- amorphous multicomponent oxide with In, Ga and Zn cations in a mole ratio of 1:4:1, Ga atom (with a share of the trapped electrons; neighbours O at 1.91, 1.95 and 1.95 Å; nearest metal Ga at 2.48 Å; 4.45 Å from the defect) at an O vacancy holding one H (charge -1; as H on metal; the missing O was bonded to 1 In and 3 Ga; nearest metals Ga at 1.8 Å, Ga at 2.0 Å, In at 2.5 Å, Ga at 2.5 Å and Ga at 3.1 Å): LAK ΔSCF on r2SCAN geometries (remark: not checked against measurements; a learned potential made the glass; metals trap two of the electrons, and in HSE06 such forms are almost never as stable as charge +1; without the cell's charged background, about 0.2 eV higher per unit of positive charge) XPS chemical shift ΔEb of the Ga 2p level relative to its mean in the defect-free film -0.60 eV
- amorphous InGaO_x (In/Ga = 2/1), Ga atom (neighbours O at 1.89, 1.89, 1.94, 2.04 and 2.04 Å; nearest metal Ga at 3.08 Å; 3.77 Å from the defect) at interstitial H (charge +1; as a hydroxyl; nearest metals In at 2.6 Å, In at 2.8 Å, In at 2.8 Å, Ga at 3.3 Å and In at 3.6 Å): r2SCAN ΔSCF (remark: not checked against measurements; a learned potential made the glass; without the cell's charged background, about 0.2 eV higher per unit of positive charge) XPS chemical shift ΔEb of the Ga 2p level relative to its mean in the defect-free film 0.10 eV
- amorphous GaZnO_x (Ga/Zn = 1/1), Ga atom (neighbours O at 1.82, 1.82 and 1.87 Å; H at 1.66 Å; nearest metal Ga at 3.05 Å; 1.66 Å from the defect) at an O vacancy holding one H (charge +1; as H on metal; the missing O was bonded to 2 Ga and 1 Zn; nearest metals Ga at 1.8 Å, Zn at 2.0 Å, Ga at 2.8 Å, Ga at 3.5 Å and Ga at 3.6 Å): LAK ΔSCF on r2SCAN geometries (remark: not checked against measurements; a learned potential made the glass; without the cell's charged background, about 0.2 eV higher per unit of positive charge) XPS chemical shift ΔEb of the Ga 2p level relative to its mean in the defect-free film 0.40 eV
- amorphous Ga-Zn oxide (Ga:Zn = 5:1), Ga atom (neighbours O at 1.87, 1.92, 1.96 and 1.97 Å; H at 1.69 Å; nearest metal Zn at 2.77 Å; 1.69 Å from the defect) at an O vacancy holding two H (charge 0; as two H on metals; the missing O was bonded to 3 Ga; nearest metals Ga at 1.8 Å, Ga at 2.1 Å, Ga at 2.2 Å, Ga at 3.1 Å and Zn at 3.4 Å): HSE06 ΔSCF on r2SCAN geometries (remark: not checked against measurements; a learned potential made the glass) XPS chemical shift ΔEb of the Ga 2p level relative to its mean in the defect-free film -0.05 eV
- zinc-blende GaP in F-43m, (V_Ga + O_P) complex, charge -2, atom: Ga with 1 O at 1.99 Å and 3 P at 2.38 to 2.40 Å, 2.0 Å from the defect: HSE06 ΔSCF on r2SCAN geometries (remark: such values missed their lab check, which had only other elements; one k-point can split like atoms by about 0.3 eV; it probably gave Ga-O's shift in GaAs the wrong sign) Ga 2p XPS chemical shift relative to the defect-free host -0.03 eV
- amorphous In-Ga-Zn oxide (In:Ga:Zn = 2:3:1), Ga atom (neighbours O at 1.84, 1.86 and 1.93 Å; H at 1.58 Å; nearest metal In at 2.90 Å; 1.58 Å from the defect) at an O vacancy with one H 6.0 Å away (charge -1; as H on metal; the missing O was bonded to 1 In and 2 Ga; the metals nearest to the vacant site are In at 2.0 Å, Zn at 2.3 Å, Ga at 2.5 Å, Ga at 3.0 Å and In at 3.1 Å): r2SCAN ΔSCF (remark: not checked against measurements; a learned potential made the glass; it may ionize in a larger cell; metals trap two of the electrons, and in HSE06 such forms are almost never as stable as charge +1; without the cell's charged background, about 0.2 eV higher per unit of positive charge) XPS chemical shift ΔEb of the Ga 2p level relative to its mean in the defect-free film 0.15 eV
- amorphous multicomponent oxide with In, Ga and Zn cations in a mole ratio of 1:1:4, Ga atom (with a share of the trapped electrons; neighbours O at 1.89, 1.92 and 1.92 Å; nearest metal Zn at 2.57 Å; 1.57 Å from the defect) at an O vacancy (charge 0; the missing O was bonded to 1 In, 1 Ga and 2 Zn; nearest metals Ga at 1.6 Å, Zn at 1.7 Å, In at 2.1 Å, Zn at 2.6 Å and Ga at 3.3 Å): r2SCAN ΔSCF (remark: not checked against measurements; a learned potential made the glass) XPS chemical shift ΔEb of the Ga 2p level relative to its mean in the defect-free film -0.37 eV
- amorphous multicomponent oxide with In, Ga and Zn cations in a mole ratio of 4:1:1, Ga atom (neighbours O at 1.84, 1.85 and 1.87 Å; H at 1.59 Å; nearest metal Ga at 3.27 Å; 1.59 Å from the defect) at an O vacancy holding one H (charge +1; as H on metal; the missing O was bonded to 2 In and 1 Ga; nearest metals Ga at 1.7 Å, In at 2.4 Å, In at 2.6 Å, In at 3.3 Å and In at 3.6 Å): LAK ΔSCF on r2SCAN geometries (remark: not checked against measurements; a learned potential made the glass; without the cell's charged background, about 0.2 eV higher per unit of positive charge) XPS chemical shift ΔEb of the Ga 2p level relative to its mean in the defect-free film 0.07 eV